Relaxed structures from a DFT study of CH3C(CH2)(CH3)N adsorbed on Si-terminated TaSi2(10-12) precovered with 15.7 Si per nm²

They can include metastable forms and reference structures, such as a clean host or a free molecule. Learned potentials proposed many of the starting structures, and made any amorphous part.

A slab (C4H8NSi84Ta27), relaxed in rev-vdW-DF2 with the first 45 atoms held:
124
Lattice="14.3049 0 0 -4.6427 10.6756 0 0 0 27.5" pbc="T T F"
Si 10.787 1.638 6
Si 6.519 2.264 6.038
Si -0.298 5.197 6
Si 9.74 5.822 6.038
Si 2.923 8.755 6
Si -1.344 9.381 6.038
Si 13.721 0.529 6.488
Si 2.636 4.087 6.488
Si 5.857 7.646 6.488
Ta 8.317 0.564 6.88
Si 4.068 1.101 6.86
Ta 11.538 4.123 6.88
Si 7.289 4.66 6.86
Ta 0.454 7.681 6.88
Si 10.509 8.218 6.86
Ta 0.257 3.004 7.31
Ta 3.478 6.563 7.31
Ta 6.698 10.121 7.31
Ta 1.67 0.107 7.74
Ta 4.891 3.665 7.74
Ta 8.112 7.224 7.74
Si 9.069 3.049 7.759
Si -2.015 6.607 7.759
Si 1.205 10.166 7.759
Si 12.182 1.921 8.132
Si 1.098 5.48 8.132
Si 4.319 9.038 8.132
Si 6.761 2.045 8.581
Si 2.493 2.671 8.62
Si 9.981 5.604 8.581
Si 5.714 6.229 8.62
Si -1.103 9.162 8.581
Si 8.935 9.788 8.62
Si 9.695 0.936 9.069
Si -1.389 4.494 9.069
Si 1.831 8.053 9.069
Si 0.042 1.508 9.442
Si 3.263 5.067 9.442
Si 6.483 8.625 9.442
Ta 4.291 0.971 9.461
Ta 7.512 4.53 9.461
Ta 10.733 8.088 9.461
Ta 10.536 3.411 9.891
Ta -0.548 6.97 9.891
Ta 2.672 10.528 9.891
Ta 11.953 0.52 10.33
Si 5.038 3.453 10.319
Ta 0.87 4.067 10.337
Si 8.269 7.044 10.343
Ta 4.078 7.622 10.341
Si -2.849 10.574 10.295
Si 8.184 2.291 10.697
Si 11.397 5.881 10.669
Si 0.297 9.429 10.679
Si 2.757 2.47 11.164
Si 12.771 3.059 11.205
Si 5.907 5.976 11.199
Si 1.707 6.642 11.188
Si 9.155 9.522 11.206
Si 4.918 10.176 11.221
Si 5.719 1.308 11.605
Si 8.881 4.95 11.642
Si -2.18 8.435 11.651
Ta 0.306 1.382 12.044
Ta 6.737 8.49 11.997
Si 2.465 9.019 12.047
Si 10.384 1.923 12.072
Ta 3.471 4.952 12.142
Si -0.731 5.497 12.134
Ta 3.253 0.243 12.375
Ta 6.516 3.728 12.461
Ta 9.729 7.316 12.601
Ta 11.115 4.485 12.803
Si 12.137 0.249 12.926
Ta 7.939 0.926 12.934
Si 0.962 3.884 12.943
Ta 0.08 8.061 12.863
Si 4.452 7.544 12.979
Si -3.65 9.745 13.149
Si 7.345 6.228 13.227
Si 4.261 2.571 13.272
Si 8.896 3.311 13.485
Si -2.16 6.831 13.617
Si 0.88 10.48 13.688
Si 1.755 6.358 13.755
Si -1.197 3.449 14.045
Si 10.125 0.218 14.188
Si 1.808 1.534 14.288
Si 3.579 9.331 14.401
Si 7.531 8.443 14.515
Si 13.817 0.638 14.647
Si 2.727 3.747 14.646
Si 4.41 5.735 14.604
Si 6.343 2.159 14.862
Si 6.516 4.647 15.029
Si -1.412 10.344 14.983
Si 10.69 3.569 15.215
Si 10.41 5.979 15.16
Si 9.849 8.823 15.213
Si -0.975 8.043 15.406
Si 1.411 8.654 15.384
Si 8.755 1.94 15.505
Si 8.089 6.317 15.614
Si 5.56 9.066 15.892
Si 12.447 2.028 16.125
Si 2.647 6.611 16.054
Si 5.249 0.306 16.159
Si -0.769 4.532 16.174
Si 1.529 4.603 16.518
Si 10.486 0.639 16.601
Si -2.123 6.437 16.747
N -0.938 3.055 17.187
H 1.965 2.323 17.361
C 1.498 3.199 17.847
H 0.263 0.704 17.852
C 0.036 2.829 18.293
C -0.008 1.354 18.701
H 2.11 3.441 18.73
H 13.287 1.08 19.046
H -0.333 4.786 19.189
H 0.7 1.155 19.518
C -0.374 3.721 19.471
H -1.406 3.495 19.778
H 0.296 3.568 20.331

A slab (C4H8NSi84Ta27), relaxed in rev-vdW-DF2 with the first 45 atoms held:
124
Lattice="14.3049 0 0 -4.6427 10.6756 0 0 0 27.5" pbc="T T F"
Si 10.787 1.638 6
Si 6.519 2.264 6.038
Si -0.298 5.197 6
Si 9.74 5.822 6.038
Si 2.923 8.755 6
Si -1.344 9.381 6.038
Si 13.721 0.529 6.488
Si 2.636 4.087 6.488
Si 5.857 7.646 6.488
Ta 8.317 0.564 6.88
Si 4.068 1.101 6.86
Ta 11.538 4.123 6.88
Si 7.289 4.66 6.86
Ta 0.454 7.681 6.88
Si 10.509 8.218 6.86
Ta 0.257 3.004 7.31
Ta 3.478 6.563 7.31
Ta 6.698 10.121 7.31
Ta 1.67 0.107 7.74
Ta 4.891 3.665 7.74
Ta 8.112 7.224 7.74
Si 9.069 3.049 7.759
Si -2.015 6.607 7.759
Si 1.205 10.166 7.759
Si 12.182 1.921 8.132
Si 1.098 5.48 8.132
Si 4.319 9.038 8.132
Si 6.761 2.045 8.581
Si 2.493 2.671 8.62
Si 9.981 5.604 8.581
Si 5.714 6.229 8.62
Si -1.103 9.162 8.581
Si 8.935 9.788 8.62
Si 9.695 0.936 9.069
Si -1.389 4.494 9.069
Si 1.831 8.053 9.069
Si 0.042 1.508 9.442
Si 3.263 5.067 9.442
Si 6.483 8.625 9.442
Ta 4.291 0.971 9.461
Ta 7.512 4.53 9.461
Ta 10.733 8.088 9.461
Ta 10.536 3.411 9.891
Ta -0.548 6.97 9.891
Ta 2.672 10.528 9.891
Ta 11.95 0.519 10.333
Si 5.042 3.452 10.316
Ta 0.87 4.076 10.334
Si 8.28 7.047 10.341
Ta 4.082 7.62 10.343
Si -2.84 10.572 10.302
Si 8.171 2.284 10.702
Si 11.402 5.881 10.675
Si 0.293 9.442 10.673
Si 2.762 2.475 11.179
Si 12.773 3.062 11.172
Si 5.93 5.986 11.174
Si 1.711 6.657 11.198
Si 9.163 9.521 11.206
Si 4.922 10.172 11.232
Si 5.676 1.336 11.635
Si 8.888 4.949 11.641
Si -2.179 8.424 11.668
Ta 3.496 4.985 12.029
Ta 6.758 8.488 12.003
Si 2.472 9.006 12.039
Ta 0.289 1.409 12.094
Si 10.383 1.912 12.059
Si -0.697 5.451 12.125
Ta 3.255 0.231 12.383
Ta 6.513 3.741 12.444
Ta 9.732 7.306 12.618
Ta 11.132 4.458 12.791
Ta 0.092 8.021 12.84
Si 12.12 0.227 12.935
Ta 7.91 0.906 12.963
Si 1.132 3.828 12.96
Si 4.505 7.545 12.999
Si 7.336 6.216 13.223
Si -3.639 9.728 13.155
Si 4.145 2.757 13.375
Si 8.895 3.29 13.459
Si -2.132 6.81 13.632
Si 0.934 10.465 13.602
Si 1.686 6.048 13.731
Si -1.147 3.247 13.86
Si 10.115 0.237 14.219
Si 1.822 1.425 14.247
Si 4.36 5.565 14.453
Si 7.573 8.44 14.527
Si 3.586 9.304 14.45
Si 13.793 0.63 14.688
Si 6.342 2.197 14.81
Si 6.528 4.656 15.015
Si -1.079 10.294 15.005
Si 10.449 5.866 15.132
Si 1.516 8.145 15.115
Si 10.708 3.469 15.177
Si 9.883 8.825 15.231
Si 8.741 1.947 15.505
Si 3.014 2.954 15.538
Si -0.837 7.959 15.46
Si 8.136 6.313 15.613
Si 5.595 9.11 15.906
Si 2.699 6.303 16.016
Si -0.663 4.199 16.09
Si 12.491 2.085 16.183
Si 5.03 1.006 16.53
Si 10.465 0.691 16.647
Si -1.978 6.176 16.615
Si 1.61 4.372 16.724
N 3.794 2.244 16.921
H 4.58 4.73 17.786
C 3.568 2.851 18.273
C 2.149 3.487 18.343
H 5.649 3.468 18.447
H 1.4 2.685 18.481
C 4.646 3.917 18.527
H 2.925 0.958 19.137
H 2.081 4.149 19.221
H 4.667 1.292 19.338
C 3.664 1.749 19.336
H 4.539 4.357 19.53
H 3.475 2.165 20.336

A slab (Si84Ta27), relaxed in rev-vdW-DF2 with the first 45 atoms held:
111
Lattice="14.3049 0 0 -4.6427 10.6756 0 0 0 27.5" pbc="T T F"
Si 10.787 1.638 6
Si 6.519 2.264 6.038
Si -0.298 5.197 6
Si 9.74 5.822 6.038
Si 2.923 8.755 6
Si -1.344 9.381 6.038
Si 13.721 0.529 6.488
Si 2.636 4.087 6.488
Si 5.857 7.646 6.488
Ta 8.317 0.564 6.88
Si 4.068 1.101 6.86
Ta 11.538 4.123 6.88
Si 7.289 4.66 6.86
Ta 0.454 7.681 6.88
Si 10.509 8.218 6.86
Ta 0.257 3.004 7.31
Ta 3.478 6.563 7.31
Ta 6.698 10.121 7.31
Ta 1.67 0.107 7.74
Ta 4.891 3.665 7.74
Ta 8.112 7.224 7.74
Si 9.069 3.049 7.759
Si -2.015 6.607 7.759
Si 1.205 10.166 7.759
Si 12.182 1.921 8.132
Si 1.098 5.48 8.132
Si 4.319 9.038 8.132
Si 6.761 2.045 8.581
Si 2.493 2.671 8.62
Si 9.981 5.604 8.581
Si 5.714 6.229 8.62
Si -1.103 9.162 8.581
Si 8.935 9.788 8.62
Si 9.695 0.936 9.069
Si -1.389 4.494 9.069
Si 1.831 8.053 9.069
Si 0.042 1.508 9.442
Si 3.263 5.067 9.442
Si 6.483 8.625 9.442
Ta 4.291 0.971 9.461
Ta 7.512 4.53 9.461
Ta 10.733 8.088 9.461
Ta 10.536 3.411 9.891
Ta -0.548 6.97 9.891
Ta 2.672 10.528 9.891
Ta 11.955 0.518 10.328
Si 5.037 3.449 10.32
Ta 0.87 4.072 10.334
Si 8.271 7.039 10.346
Ta 4.078 7.619 10.34
Si -2.84 10.573 10.297
Si 8.182 2.289 10.695
Si 11.397 5.878 10.668
Si 0.301 9.433 10.674
Si 2.756 2.473 11.176
Si 12.777 3.057 11.172
Si 5.908 5.969 11.19
Si 1.717 6.647 11.173
Si 9.157 9.517 11.206
Si 4.92 10.167 11.22
Si 5.713 1.308 11.609
Si 8.887 4.945 11.646
Si -2.189 8.427 11.646
Ta 6.742 8.478 11.998
Ta 0.287 1.396 12.092
Si 10.379 1.907 12.062
Ta 3.478 4.943 12.115
Si -0.721 5.49 12.117
Si 2.468 9.024 12.056
Ta 3.252 0.242 12.382
Ta 6.519 3.722 12.456
Ta 9.72 7.312 12.627
Ta 11.134 4.458 12.792
Si 12.13 0.219 12.921
Ta 7.937 0.914 12.928
Ta 0.054 8.075 12.862
Si 1.055 3.864 12.966
Si 4.47 7.544 12.975
Si 7.329 6.208 13.224
Si -3.644 9.742 13.152
Si 4.26 2.581 13.306
Si 8.895 3.297 13.48
Si 1.604 6.202 13.619
Si -2.17 6.796 13.617
Si 0.894 10.475 13.688
Si -1.163 3.21 13.868
Si 10.121 0.22 14.184
Si 1.823 1.481 14.321
Si 3.596 9.308 14.406
Si 7.58 8.424 14.517
Si 4.334 5.733 14.604
Si 13.799 0.628 14.686
Si 2.767 3.636 14.821
Si 6.332 2.161 14.86
Si 6.468 4.662 15.023
Si -1.406 10.267 14.976
Si 10.441 5.846 15.147
Si 10.748 3.449 15.177
Si 9.899 8.821 15.236
Si -0.942 7.966 15.386
Si 1.431 8.634 15.386
Si 8.752 1.927 15.497
Si 8.12 6.286 15.598
Si 2.376 6.408 15.862
Si 5.612 9.105 15.89
Si -0.519 4.224 16.055
Si 5.249 0.259 16.159
Si 12.561 2.124 16.201
Si 10.518 0.686 16.595
Si -1.935 6.148 16.58
Si 1.768 4.348 16.861
